DFT results

| Compound | Space group | System | Theory | Remark | Formation energy with Fermi level in mid gap [eV] |
|---|---|---|---|---|---|
| LaVO4 | #14 | vanadium-on-La antisite defect, Δμ at the growth limit of lowest defect ΔHf | r2SCAN with HSE06 band edges | - | 2.11 |
| Sn(SeO3)2 | P21/c | Al on Sn's site, in the growth that favours it most | r2SCAN with HSE06 band edges | further charges may be stable | 0.23 |
| BaBiSbO6 | P-31c | W on Bi's site, in equilibrium with the phases into which the crystal would decompose | r2SCAN with HSE06 band edges | - | 0.77 |
| CuAuGa2O4 | #187 | Mg at the Ga position (Mg_{Ga}), Δμ at the growth limit of lowest defect ΔHf | r2SCAN with HSE06 band edges | - | -0.18 |